[hybrid DFT (HSE06)] Cs7(CN)Br6 (space group P1): calculated band gap = 5.85 eV
[hybrid DFT (HSE06)] Mg4VO5 (space group R-3m): calculated band gap = 3.19 eV
[DFT (r2SCAN)] YCeH4 (space group P4/mmm): calculated band gap = 0.00 eV
[hybrid DFT (HSE06)] Zr2CaCN2 (space group P-3m1): calculated band gap = 0.00 eV